First-principles data

Mn2Sn3O8 in C2/m was studied in r2SCAN+U and HSE06, where its position of the strongest infrared absorption band equals 451 cm^-1, its band strength A of the most intense IR absorption equals 1374 km/mol, its IR intensity summed over all modes equals 7842 km/mol and its max. polar LO freq. equals 678 cm^-1.
Within HSE06 with spin–orbit coupling, holes in the valence band of AgGaS$_{3}$Zn in Cm is found to have a max. power factor/τ (T = 300 K) of 13 ×10¹⁰ W/(m K² s), a max. power factor/τ (T = 600 K) of 25 ×10¹⁰ W/(m K² s) and a max. power factor/τ (T = 900 K) of 34 ×10¹⁰ W/(m K² s).
CuMgP in Pnma was studied in r2SCAN, where its S$_{11}$ at 0 K equals 5.77 1/TPa, its S$_{22}$ at 0 K equals 6.38 1/TPa, its S$_{33}$ at 0 K equals 7.10 1/TPa, its S$_{12}$ at 0 K equals -0.66 1/TPa, its S$_{13}$ at 0 K equals -1.51 1/TPa and its S$_{23}$ at 0 K equals -2.35 1/TPa.
Within r2SCAN+rVV10, Se$_{3}$V in P2$_{1}$/m (at 600 K) is found to have a median group velocity of heat-carrying phonons along the direction of highest thermal conductivity of 1.8 km/s and a median τ$_{ph}$ (heat carriers, highest-κ direction) of 5.5 ps.
Cr$_{3}$F$_{8}$In$_{2}$ in P$\bar{1}$ was studied in r2SCAN+U+rVV10, where its average on-site force constant of In equals 60 N/m, its average on-site force constant of Cr equals 257 N/m and its average on-site force constant of F equals 104 N/m.
Y3ONTe2 in Pnma (at 600 K) was studied in r2SCAN, where its intragranular κ$_{lat}$ along the a axis (grain size 100 nm) equals 0.67 W m⁻¹ K⁻¹, its b-axis lattice thermal conductivity of a single 100 nm grain equals 2.2 W m⁻¹ K⁻¹ and its κ$_{L}$ ∥ c (within one 100 nm grain) equals 0.90 W m⁻¹ K⁻¹.
Within r2SCAN, yttrium oxycyanamide in P$\bar{3}$m1 is found to have a specific heat at constant volume at 298 K of 0.503 J g⁻¹ K⁻¹.
Within r2SCAN, AgAlCd$_{2}$O$_{4}$ in I$\bar{4}$2m is found to have an atomic volume of 14.3 Å3/atom.
Within r2SCAN+rVV10, BiScSe$_{3}$ in R3m (at 300 K) is found to have an intragranular κ$_{lat}$ along the a axis (grain size 100 nm) of 2.9 W m⁻¹ K⁻¹, a b-axis lattice thermal conductivity of a single 100 nm grain of 2.9 W m⁻¹ K⁻¹ and a κ$_{L}$ ∥ c (within one 100 nm grain) of 0.47 W m⁻¹ K⁻¹.
Electron carriers in InSTe in P2$_{1}$/c was studied in HSE06 with spin–orbit coupling, where its max. power factor/τ (T = 300 K) equals 5.1 ×10¹⁰ W/(m K² s), its max. power factor/τ (T = 600 K) equals 15 ×10¹⁰ W/(m K² s) and its max. power factor/τ (T = 900 K) equals 25 ×10¹⁰ W/(m K² s).
Within r2SCAN with spin–orbit coupling, electron carriers in w-boron arsenide is found to have a S (900 K, doping 1e+18 cm⁻³) of -704 uV/K, a S (900 K, doping 1e+19 cm⁻³) of -508 uV/K, a S (900 K, doping 1e+20 cm⁻³) of -315 uV/K and a S (900 K, doping 1e+21 cm⁻³) of -152 uV/K.
Within r2SCAN, gallium arsenate in I4$_{1}$md is found to have a Ga-projected ⟨ω$_{ph}$⟩ of 249 cm^-1, an As-projected ⟨ω$_{ph}$⟩ of 296 cm^-1 and an O-projected ⟨ω$_{ph}$⟩ of 513 cm^-1.
Within HSE06 with spin–orbit coupling, electrons in CaCuSF in P4/nmm is found to have a max. power factor/τ (T = 300 K) of 2.5 ×10¹⁰ W/(m K² s), a max. power factor/τ (T = 600 K) of 6.7 ×10¹⁰ W/(m K² s) and a max. power factor/τ (T = 900 K) of 12 ×10¹⁰ W/(m K² s).
Hf3ZrO8 in P1 was studied in r2SCAN (remark: signs depend on the cell's orientation), where its piezoelectric coefficient e31 equals -0.02 C/m², its piezoelectric coefficient e32 equals -0.05 C/m², its piezoelectric coefficient e33 equals -0.03 C/m², its piezoelectric coefficient e34 equals -0.29 C/m², its piezoelectric coefficient e35 equals 0.01 C/m² and its piezoelectric coefficient e36 equals 0.02 C/m².
hexagonal yttrium phosphate in P6$_{2}$22 was studied in r2SCAN, where its specific heat at constant volume at 298 K equals 0.542 J g⁻¹ K⁻¹.
CuLaSeSrTe$_{2}$ in Cmcm was studied in r2SCAN+rVV10, where its highest phonon frequency ω$_{max}$ equals 200 cm^-1, its highest longitudinal-optic mode frequency at the Brillouin zone centre equals 200 cm^-1, its mean phonon frequency equals 106 cm^-1, its Debye temp. (from avg. phonon frequency) equals 203 K, its largest phonon band gap equals 0 cm^-1 and its zero-point vibrational energy (ZPVE) equals 19.6 meV per atom.